Computed values

HISS predicts that a Ga dangling bond (backed by two As and one O) with added H near the interface of Al2O3 on Ga-terminated GaAs(001) (within GaAs at 0.5 Å from interface 2, formed by Al₂O₃ and the lower GaAs(001) surface ending in a cation plane) (remark: one site in one model; shallow levels aren't counted; a lower structure may be missing) has a defect charge q stable over the whole GaAs bandgap of 0.00 e.